DFT results

Task: estimate the LAK result for KCsGe2Sb2 [P3m1] (with the lattice vectors of CsKGe2As2).
Answer: calculated band gap 0.8 eV

Task: estimate the BLYP result for stannite CdCu2GeSe4 [I-42m] (remark: doubtful: it includes the strain energy of another functional's geometry).
Answer: formation energy -0.3 eV/atom